DFT results

[DFT-r2SCAN] Bi2SbSe3 [P-3m1], Pb substituting for Sb, 1 in 4: unit-cell parameter a = 4.552 Å, c lattice constant = 9.210 Å, mean dopant-site bond length (CN = 6) = 3.108 Å, relative variation of the volume per atom = 1.092 %
[DFT-r2SCAN] In2GaP3 [Cm]: unit-cell parameter a = 7.052 Å, unit cell dimension b = 12.19 Å, c lattice constant = 4.056 Å, ρ = 4.566 g/cm3, average nearest-neighbour interatomic distance = 2.428 Å, avg. distance from P to its 4 NNs = 2.493 Å
[rev-vdW-DF2] TiCrTe4 [C2/m]: unit-cell parameter a = 14.31 Å, unit cell dimension b = 3.782 Å, c lattice constant = 6.401 Å, ρ = 6.501 g/cm3, average nearest-neighbour interatomic distance = 2.715 Å, angle β between the conventional lattice vectors a and c = 115.9 deg
[DFT-PBEsol] In2NAs [R3m, #160]: unit-cell parameter a = 3.858 Å, c lattice constant = 19.77 Å
[DFT-PBEsol] CoPtGeSi [P21]: unit-cell parameter a = 4.485 Å, unit cell dimension b = 4.441 Å, c lattice constant = 5.502 Å, ρ = 10.78 g/cm3, average nearest-neighbour interatomic distance = 2.353 Å, angle β between the conventional lattice vectors a and c = 94.58 deg
[DFT-PBEsol] Ni3Al4 [C2/m, #12], Pd incorporated on the Ni sublattice (next to 10 Al and 2 Ni), doped with 16.7% palladium: unit-cell parameter a = 8.668 Å, unit cell dimension b = 3.336 Å, c lattice constant = 6.167 Å, mean dopant-site bond length (CN = 12) = 2.689 Å, relative variation of the volume per atom = 2.845 %
[DFT-PBE] Hf2TiVN4 [P2/m, #10]: unit-cell parameter a = 5.320 Å, unit cell dimension b = 3.131 Å, c lattice constant = 5.418 Å
[r2SCAN+rVV10] CdH2O2 [P-3m1], Ca substituting for Cd, 1 in 9: unit-cell parameter a = 3.513 Å, c lattice constant = 4.585 Å, mean dopant-site bond length (CN = 6) = 2.331 Å, relative variation of the volume per atom = 0.874 %
[DFT-PBEsol] TaNb2C3 [P2/m], Ti substituting for Ta, 1 in 4: unit-cell parameter a = 5.435 Å, unit cell dimension b = 3.138 Å, c lattice constant = 7.678 Å, mean dopant-site bond length (CN = 6) = 2.198 Å, relative variation of the volume per atom = -0.711 %
[DFT-PBEsol] C-type gadolinium oxide, N incorporated on the O sublattice, 1 of 24 replaced (remark: doubtful): unit-cell parameter a = 10.73 Å, mean dopant-site bond length (CN = 4) = 2.320 Å, relative variation of the volume per atom = 0.131 %
[DFT-r2SCAN] Sc3Al [P6_3/mmc, #194]: unit-cell parameter a = 6.313 Å, c lattice constant = 5.042 Å, ρ = 3.089 g/cm3, average nearest-neighbour interatomic distance = 3.062 Å, separation of the closest pair of atoms = 3.057 Å
[DFT-PBE] MgCNi3 [R-3m, #166], B incorporated on the C sublattice, 1 of 7 replaced: unit-cell parameter a = 5.409 Å, c lattice constant = 6.632 Å, mean dopant-site bond length (CN = 6) = 1.957 Å, relative variation of the volume per atom = 0.601 %